Formula, Space group, System, Method, Remark, E_surf [J m⁻²]
lanthanum cobalt phosphide LaCo2P2, "P4/nmm, #129", "(100) facet, 8.0 Å thick", SOGGA, doubtful: it includes the strain energy of another functional's geometry, 1.5
Pd2B, Pnnm, "(001) surface, 4.7 Å film", DFT (r2SCAN), -, 2.0
(110)-oriented intermetallic Ba3Au3Ag2 surface, "Cmcm, #63", 8.8 Å thick, HSE03, doubtful: it includes the strain energy of another functional's geometry, 0.5
(100)-oriented InPS2Se2 surface, "C2, #5", 14.7 Å thick, DFT (r2SCAN), doubtful: it includes the strain energy of another functional's geometry, 0.4
FeCo4, P-3m1, "(0001) surface, 20.2 Å film", DFT (r2SCAN), -, 2.4
bismuth antimonide Bi5Sb7, "Cm, #8", "(010) facet, 6.6 Å thick", PBEsol+D3(BJ), doubtful: it includes the strain energy of another functional's geometry, 0.8
magnesium mercury zinc selenide Mg2HgZnSe4, "I-42m, #121", "(100) facet, 14.8 Å thick", PET-OMat-S+D3(BJ) (machine-learned potential), -, 0.9
(010)-oriented intermetallic La2PdNiCu surface, "P21/m, #11", 8.3 Å thick, hybrid DFT (HSE06), doubtful: it includes the strain energy of another functional's geometry, 1.1